Task: estimate the DFT (r2SCAN) result for an In atom (with a share of the trapped electrons; neighbours O at 2.10, 2.13, 2.35 and 2.41 Å; nearest metal In at 2.89 Å; 2.85 Å from the defect) at interstitial H (charge -1; as a hydroxyl; nearest metals Zn at 2.3 Å, In at 2.5 Å, Ga at 2.6 Å, In at 2.8 Å and In at 3.4 Å) in amorphous indium gallium zinc oxide with an atomic ratio of In:Ga:Zn = 3:2:1 (remark: not checked against measurements; a learned potential made the glass; it may ionize in a larger cell; metals trap two of the electrons, and in HSE06 such forms are almost never as stable as charge +1; without the cell's charged background, about 0.2 eV higher per unit of positive charge; with the core hole its sign may differ).
Answer: initial-state In 1s core-level shift (CLS) from the mean In binding energy in the defect-free film -0.06 eV and initial-state In 1s core-level shift (CLS) from the same atom's binding energy in the pristine structure 0.34 eV

Q: What does ωB97M-V//ωB97X-D3(BJ) give for the gas-phase abstraction SiH2Cl2 + CH3 → SiH2Cl + CH3Cl?
A: The molar reaction enthalpy Δ_rH at T = 298 K is 113.6 kJ/mol, the ΔG_r at 1 bar and 100 °C is 108.4 kJ/mol, the ΔG_r at 1 bar and 200 °C is 107.4 kJ/mol, the ΔG_r at 1 bar and 300 °C is 106.7 kJ/mol and the ΔG_r at 1 bar and 400 °C is 106.1 kJ/mol.

Q: What does HSE06 on r2SCAN geometries give for an O atom (bonded to 2 Ga and 1 Zn at 1.83 to 2.06 Å) in amorphous indium gallium zinc oxide with an atomic ratio of In:Ga:Zn = 1:4:1 (melt-quench model no. 1, without defects) (remark: such values missed their lab check; a learned potential made the glass)?
A: The ¹⁷O C_Q is 4.36 MHz.

Q: What does ωB97M-V/SMD//B3LYP-D4 give for the first transition state in the aqueous cleavage of the B-N bond of B(OH)2-NHBH2 (a cluster model of boron nitride) by H3PO4 (3 further explicit waters, etchant at 1 mol/L, associative path; at this point: B-O forms)?
A: The Wiberg bond index of the B–N bond to the leaving group is 0.84, the IAO charge on the central B atom is 0.87 e, the IAO charge on the leaving N is -0.80 e and the WBI(B–O, forming) is 0.37.

Q: What does ωB97M-V//ωB97X-D3(BJ) give for the gas-phase ion-pair formation e⁻ + AuCl(PMe3) → AuCl⁻ + PMe3⁺ + e⁻ (remark: not checked against measurements)?
A: The 0 K thermochemical threshold energy is 8.75 eV.

Q: What does ωB97M(2)//PBE0-D3(BJ) give for the gas-phase reaction Nb(NEtMe)5 → Nb(NHMe)(NEtMe)4 + C2H4 (remark: not checked against measurements)?
A: The H_TS − H_reactants at 298 K, single step is 290.7 kJ/mol.

Q: What does rev-vdW-DF2 give for the elementary step NH3* + Cl* → NH2* + HCl* on Mo(110) (remark: this method missed its lab check; probably too high; only an estimate, as no saddle converged)?
A: The activation energy E_a (reference: reactants adsorbed separately) is 1.78 eV.

Task: estimate the ωB97M-V/SMD//B3LYP-D4 with no outer waters result for the aqueous [Co(C3H4N2)(OH)(H2O)4]⁺ ion (octahedral, quartet, ligand bound by 1 ring N, protonated at ring N; ligand, in any protonation state: pyrazole).
Answer: Wiberg bond order of the Co–N(ring) bond 0.20, Wiberg bond index (WBI) between Co and the hydroxo ligand 0.32, lowest Co–OH2 Wiberg bond index 0.13 and largest Wiberg index between cobalt and any aqua ligand 0.14

Q: What does transition-state theory on optB88-vdW//r2SCAN+rVV10 give for the reaction [CHO2]* + HfCp(NMe2)3 → NMe2* + [CHO2]Hf(C5H5)(NMe2)2* (HfCp(NMe2)3 = (cyclopentadienyl)tris(dimethylamido)hafnium) at a full inhibitor layer of HCOOH (bound by HCOOH → CHO2* + ½ H2; 6.7 per nm²) on clean copper (111) surface (lateral cell area 1.48 nm², under 10 Pa of gas) (remark: not checked against measurements; a lower path may exist; a surface atom is drawn up, over an unknown barrier; an unconfirmed saddle; with estimated vibrations)?
A: The log10(k/s⁻¹) from the adsorbed state at 250 °C is -0.2.

Q: What does ωB97M-V/C-PCM//B3LYP-D4 with no outer waters give for the aqueous equilibrium [NbO(OH)4(H2O)]⁻ + H2O2 ⇌ [NbO(O2)(OH)2(H2O)2]⁻ + H2O (ligand, in any protonation state: peroxide) (remark: not checked against measurements, and ωB97M-V/SMD's mean absolute error on binding constants is 8.1 log units)?
A: The log K_eq at 25 °C is 4.9.

Task: estimate the RPBE on r2SCAN geometries result for Au_i in amorphous Ta4N5 (initially placed in the largest voids and relaxed, averaged over sites) (remark: not checked against measurements; a learned potential made the glass; the glass settled further at some sites).
Answer: formation energy with μ_Au = E(bulk Au) 1.13 eV

Task: estimate the optB88-vdW//rev-vdW-DF2 result for splitting of chemisorbed Al(C2H5)Cl2 into adsorbed Al(C2H5)Cl and a chlorine adatom on Al-terminated Al3Ti(110) (remark: the same calculation in rev-vdW-DF2 missed its lab check; the top lies below the separated reactants or products).
Answer: activation energy from the adsorbed reactant 0.21 eV and saddle-point energy with respect to the gaseous reactant -1.61 eV